Computed values

Formula & Symmetry & System & Theory & Result \\
\hline
Sr2TiHfO6 & Amm2 & -2% biaxial strain in the (001) plane & PBE & lattice parameter a 7.841 angstrom; b lattice parameter 5.650 angstrom; c lattice constant 5.910 angstrom; density 6.312 g cm⁻³; mean distance to the closest neighbouring atom 2.073 angstrom; minimum distance from Sr to its nearest neighbors 2.660 angstrom \\
CoGe$_{2}$K$_{6}$O$_{8}$ & P$\bar{1}$ & - & PBE+U & lattice parameter a 6.437 angstrom; b lattice parameter 6.891 angstrom; c lattice constant 7.830 angstrom \\
GaPbTe & R-3m & - & rev-vdW-DF2 & lattice parameter a 3.961 angstrom; c lattice constant 42.66 angstrom; density 6.955 g cm⁻³; mean distance to the closest neighbouring atom 2.739 angstrom \\
Fe$_{3}$Li$_{4}$O$_{16}$Ti$_{5}$ & Cm & - & PBE+U & lattice parameter a 10.36 angstrom; b lattice parameter 5.937 angstrom; c lattice constant 9.616 angstrom; conventional-cell β 90.20 deg \\